{"compound": "alpha-Al2O3", "system": "nearest-neighbor F_O–Mg_Al pair, charge -1, spin 1/2, about C1 symmetry, nucleus: Al with 5 O at 1.83 to 2.00 Å, 2.69 Å from the atom with the most spin", "method": "HSE", "remark": "this charge is never the stable one; the isotropic part lacks core polarization", "aluminum-27 A-tensor principal value closest to zero [MHz]": 198, "²⁷Al principal hyperfine constant A_ii (middle in magnitude) [MHz]": 198, "largest-magnitude principal value of the ²⁷Al hyperfine tensor [MHz]": 229}